Simulation summary

At the HSE06 ΔSCF on r2SCAN geometries level, an O atom (neighbours Ga at 1.88 Å (which has 4 O), In at 2.07 Å (4 O), Zn at 2.09 Å (4 O), Ga at 2.11 Å (5 O); 2.47 Å from the defect) at an O vacancy (charge +2; the missing O was bonded to 2 In, 1 Ga and 1 Zn; nearest metals Ga at 2.1 Å, In at 2.3 Å, Zn at 2.6 Å, In at 3.1 Å and Zn at 3.3 Å) in non-crystalline In–Ga–Zn oxide with [In]:[Ga]:[Zn] = 1:2:1 (remark: not checked against measurements; a learned potential made the glass; without the cell's charged background, about 0.2 eV higher per unit of positive charge) shows a ΔBE(O 1s) relative to the O mean in the defect-free film of 0.88 eV.
According to r2SCAN ΔSCF on HSE06 geometries, an O atom (bonded to 2 Si at 1.64 to 1.66 Å with an angle of 154°; 2.2 Å from the defect's centre; 0.5 Å into the amorphous SiO2 from the interface) at a regular Si-Si bond with added F (charge -1; 0.3 Å into the amorphous SiO2 from the interface) in a stack of SiO2/Si(001) (remark: atoms' shifts narrowly missed their lab check; one small model of the interface; the passivant doesn't stay bonded at the defect) has a ΔBE(O 1s) vs. the interior mean of defect-free amorphous SiO2 of -1.47 eV.
According to r2SCAN ΔSCF on HSE06 geometries, an O atom (bonded to 1 Ga at 1.82 Å, 1 Zn at 1.87 Å and 1 In at 2.11 Å; 3.9 Å from the defect's centre; 4.3 Å into the amorphous InGaZn4O7 from the interface) at C on O's site with added H (charge -1; 1.6 Å into the amorphous InGaZn4O7 from the interface) in a stack of amorphous Al2O3 on amorphous InGaZn4O7 (remark: atoms' shifts narrowly missed their lab check; one small model of the interface) has a ΔBE(O 1s) vs. the interior mean of defect-free amorphous InGaZn4O7 of -0.46 eV.
According to HSE06 ΔSCF on r2SCAN+rVV10 geometries, an O atom (bonded to H and C, and to La of the surface; donating an H bond to O) of intact adsorbed HCOOH on hydroxylated (0001) surface of hexagonal La2O3 with 10.0 OH groups per nm² (θ = 0.83 nm⁻²) (remark: its lab check passed, but had no case like this; one of several forms of this termination; the surface is metastable, as it has a lower form; the substrate's O line converged slowly; at best metastable, as a reacted form is lower; a bond of the surface opens; a little less sure, as it converged slowly) has a ΔBE(O 1s) vs. the substrate peak of 3.98 eV.
At the HSE06 ΔSCF on r2SCAN geometries level, an O atom (neighbours Ga at 2.02 Å (which has 4 O), In at 2.10 Å (5 O), Ga at 2.20 Å (5 O), In at 2.23 Å (5 O); 2.4 Å from the defect) at an O vacancy (charge 0; the missing O was bonded to 3 In and 1 Ga; nearest metals Ga at 1.8 Å, In at 2.0 Å, In at 2.0 Å, In at 2.8 Å and In at 3.6 Å) in amorphous In-Ga-O with In:Ga = 1:2 (remark: not checked against measurements; a learned potential made the glass) shows a ΔBE(O 1s) relative to the O mean in the defect-free film of 0.23 eV.